Calculated properties

According to DFT-r2SCAN, a defect pair of C replacing P and C replacing P in zinc-blende InP (charge +2, Cs symmetry, local vibrational mode: the 3rd highest of 5, in a phonon gap) (remark: its lab check passed, but had no case like this; less sure, as it changed much with one k-point) has a harmonic vibrational frequency of 219 1/cm and a harmonic LVM frequency ω of the doubly ¹³C-labeled defect (both ¹²C replaced) of 211 1/cm.
At the DFT-r2SCAN level, an added fluorine atom in amorphous W<sub>4</sub>N (highest transition state along the easiest infinite diffusion path in a single cell, W neighbor distances 2.05/2.07/2.50 Å, no ZPVE) (remark: not checked against measurements; an unconverged hop may be higher; for H in metallic glasses such barriers are mostly above the measured ones; a learned potential made the glass) shows a permeation activation energy E<sub>P</sub> per atom with respect to F<sub>2</sub> gas of 0.30 eV.
At the rev-vdW-DF2 level, the reaction Mo(N(CH3)2)4* + H* → Mo(N(CH3)2)3* + HN(CH3)2* on Si-terminated Mo5Si3(110) (remark: this method puts whole depositions too far uphill) shows a reaction energy E<sub>rxn</sub>, non-interacting separate adsorbates of -0.86 eV.
According to DFT-r2SCAN, one H atom captured in an O vacancy in a-InGaMgO_x (In:Ga:Mg = 1:1:1) (charge +1, with H bonded to In at 1.96 Å, In at 2.18 Å, In at 2.20 Å, Mg at 2.21 Å, and 2.60 Å from the nearest O) (remark: a learned potential made the glass; this method's wavenumbers just missed their lab check) has a top harmonic frequency among the H vibrations of 1165 1/cm and a Bader charge on H of -0.56 e.
According to r2SCAN on HSE06 geometries, Os replacing Ga in wurtzite GaN (charge +3, spin 1, about C3v symmetry, nucleus: Ga with 4 N at 1.93 to 2.00 Å, 5.18 Å from the atom with the most spin) (remark: the isotropic part lacks core polarization; in a test radical the isotropic part was over 25% off the all-electron value) has an A<sub>iso</sub>(⁶⁹Ga) of -1.86 MHz and a dipolar hyperfine coupling T(⁶⁹Ga) (A∥ = A<sub>iso</sub> + 2T) of -0.06 MHz.
At the G0W0@ωB97X-D3(BJ)//ωB97X-D3(BJ) level, gaseous BCl2(NHtBu) (name: (tert-butylamino)dichloroborane) shows a binding energy of occupied level 13, counted from the highest, with levels of like energy grouped of 15.8 eV, a binding energy of occupied level 14, counted from the highest, with levels of like energy grouped of 15.8 eV, a binding energy of occupied level 15, counted from the highest, with levels of like energy grouped of 16.6 eV, a binding energy of occupied level 16, counted from the highest, with levels of like energy grouped of 17.9 eV and a binding energy of occupied level 17, counted from the highest, with levels of like energy grouped of 19.3 eV.
At the ωB97M-V/SMD//B3LYP-D4 with no outer waters level, the aqueous species TiCl<sub>2</sub>(OH)<sub>2</sub>(H<sub>2</sub>O)<sub>2</sub>⁻ (distorted octahedron, spin multiplicity 2) shows a lowest Ti–Cl WBI of 0.46, a largest Ti–Cl Wiberg bond order of 0.47, a smallest Wiberg bond order among the Ti–OH bonds of 0.73, a highest Wiberg bond index (WBI) between Ti and a hydroxide ligand of 0.87 and a Ti–O(H2O) WBI of 0.21.
At the PBE0-D4//rev-vdW-DF2 level, the sublimation 1/4 Zn4(C5H9O2)4(Et)4(s) → ZnC7H14O2(g) (C5H9O2 has SMILES [O-]CC1CCCO1) (I41/a molecular crystal with 2 formula units in the primitive unit cell) (remark: the same calculation in rev-vdW-DF2 missed its lab check on differences between like compounds) shows a static-lattice sublimation energy of 136.1 kJ mol⁻¹ and a ΔH<sub>sub</sub>(298 K) of 133.1 kJ mol⁻¹.
According to PBEsol ΔSCF on r2SCAN geometries, a defect pair of a missing Se atom and N replacing Se in zinc-blende ZnSe (F-43m) (charge -1, atom: Zn with 1 N at 1.91 Å and 2 Se at 2.46 Å, 1.9 Å from the defect) (remark: such values missed their lab check, which had only other elements) has a Zn 2p XPS chemical shift relative to the defect-free host of -0.19 eV.
According to DFT-r2SCAN, a defect pair of the H interstitial and Hf replacing Ge in alpha-quartz GeO<sub>2</sub> (in the q = +1 charge state) (remark: such values missed their lab check) has an initial-state O 1s core-level binding energy shift relative to the pristine crystal for an atom 3.0 Å from the defect center of 0.66 eV, an initial-state O 1s core-level binding energy shift relative to the pristine crystal for an atom 3.2 Å from the defect center of 1.07 eV, an initial-state O 1s core-level binding energy shift relative to the pristine crystal for an atom 3.4 Å from the defect center of 0.90 eV, an initial-state Ge 2p core-level binding energy shift relative to the pristine crystal for an atom 3.5 Å from the defect center of 0.74 eV, an initial-state O 1s core-level binding energy shift relative to the pristine crystal for an atom 3.6 Å from the defect center of 0.79 eV and an initial-state Ge 2p core-level binding energy shift relative to the pristine crystal for an atom 3.7 Å from the defect center of 0.74 eV.
At the DFT-r2SCAN level, vacant O site near the boundary between non-crystalline La<sub>2</sub>O<sub>3</sub> and non-crystalline HfO<sub>2</sub> (d = 0.5 Å from interface 1 into a-HfO<sub>2</sub>, first shell 2 Hf / 2 La) (remark: one site in one model; a lower structure may be missing; the same calculation in HSE06 missed its lab check) shows a Hubbard U of the defect level, U_eff, with q = +1 as the middle charge state of 0.15 eV.
According to DD-r2SCAN, a defect pair of the H interstitial and Mg replacing Hf in ordered Hf<sub>0.5</sub>Zr<sub>0.5</sub>O<sub>2</sub> (Pc) (total spin moment of 1 μB in the 0 charge state and 0 μB in the -1 charge state, with a metastable structure in the 0 charge state) (remark: one charge is never the lowest (negative U); such values missed their lab check) has a vertical PL energy, conduction band electron captured by the defect at q = 0 of 3.44 eV.
At the DFT-r2SCAN level, Rh replacing Si in NiSi<sub>2</sub> (Fm-3m) (chemical potentials bounded by the elemental phases or spontaneous vacancy formation, competing compounds not considered) (remark: not checked against measurements; may not be converged with the cell's size) shows a Rh impurity formation energy in the Ni-rich limit, referenced to bulk Rh of -1.51 eV and a Rh impurity formation energy in the Si-rich limit, referenced to bulk Rh of -1.34 eV.
At the DFT-r2SCAN level, a Zn atom (bonded to 4 O; 3.60 Å from the defect) at interstitial H (charge +1; as a hydroxyl; nearest metals In at 2.4 Å, Zn at 2.5 Å, In at 2.6 Å, In at 2.7 Å and In at 3.0 Å) in amorphous indium gallium zinc oxide with an atomic ratio of In:Ga:Zn = 5:1:6 (remark: such values missed their lab check; a learned potential made the glass) shows a C_Q(⁶⁷Zn) of -22.5 MHz and an electric field gradient asymmetry parameter of 0.55.
According to HSE06-D3(BJ)//r2SCAN+rVV10, the etch step (*Ge)(*GeF)(*Si)SiF → (*Ge)(*Si)SiF2 + *Ge (F moving from its neighbour; once the site has reacted with 1 F2) on bare Si<sub>0.5</sub>Ge<sub>0.5</sub>(100) with buckled dimers (p(2×2)) (in-plane cell area of 1.22 nm²) (remark: its k-points omit Γ, so the gap may be too wide; one random arrangement of the alloy) has a calculated HOMO–LUMO gap of the thin slab before the step, including surface states of 1.04 eV, an E<sub>HOMO</sub> − E<sub>vac</sub> of the slab before reaction of -5.90 eV, a LUMO level of the slab before the etch step (E<sub>vac</sub> = 0) of -4.86 eV, a calculated thin-slab bandgap (transition state, surface states included) of 1.07 eV and a calculated E<sub>g</sub> of the thin slab with adsorbed products, surface states included of 1.06 eV.
According to harmonic transition-state theory on optB88-vdW//rev-vdW-DF2, the elementary step CH<sub>3</sub>CH(CH<sub>3</sub>)OH* → CH<sub>3</sub>CH(CH<sub>3</sub>)O* + H* over Mo(110) in the presence of 1.7 adsorbed PhEt molecules per nm² (1.75 nm² cell, PhEt: ethylbenzene) (remark: the same calculation in rev-vdW-DF2 missed its lab check on clean surfaces' barriers; the search may have missed a lower arrangement of the layer; may be too fast, as any rise to the separated fragments isn't counted) has a base-10 logarithm of the forward reaction rate constant in s⁻¹ at 200 °C of 11.6, a base-10 logarithm of the forward reaction rate constant in s⁻¹ at 300 °C of 11.9 and a base-10 logarithm of the forward reaction rate constant in s⁻¹ at 400 °C of 12.1.